Calculated properties

compound; system; method; remark; segregation energy from its most stable site in bulk Ru (negative if bound) (mean per solute atom) [eV]
O at the asymmetric 70° grain boundary (10 -6 -4 1)/(8 -6 -2 -9) in hcp Ru; lowest arrangement found, 7.94 solute atoms per nm²; PBEsol; "not checked against measurements; the solute changed the boundary's structure"; -2.78